DFT results

crystal	symmetry	system	method	ionisation energy [eV]
rhombohedral Al2NP(11-20) slab	R3m	8.7 Å film	DFT-PBEsol	4.99
monoclinic Na2Li2HfO4(001) slab	C2/m	6.1 Å film	DFT-r2SCAN	4.39